Computed values

formula	theory	remark	shortest interfacial Si–Co bond, adsorbate Si to surface Co [Å]	shortest adsorbate-surface Si-Si bond length [Å]	shortest interfacial H–Co bond, adsorbate H to surface Co [Å]	shortest interfacial H–Si bond, adsorbate H to surface Si [Å]	Si–H bond distance in the adsorbate [Å]	Si–Si bond distance in the adsorbate [Å]
SiH3SiH2 on Si-terminated CoSi2(111)	rev-vdW-DF2	a bond is so stretched that an adsorbate may be little more than its pieces	2.32	2.46	1.57	1.78	1.50	2.53